Simulation summary

Task: estimate the HSE06 result for a neutral nitrogen vacancy (V_{N}) (next to 4 In and 2 Y) in In4N8ScY3 [Cm] (32-atom supercell, elemental reference states) (remark: doubtful: it includes the strain energy of another functional's geometry).
Answer: E_f 2.26 eV

Task: estimate the HSE06 result for a neutral gallium vacancy (V_{Ga}) in Ga2RhSr6 [P31m] (27-atom supercell, elemental reference states) (remark: doubtful: it includes the strain energy of another functional's geometry).
Answer: E_f 1.15 eV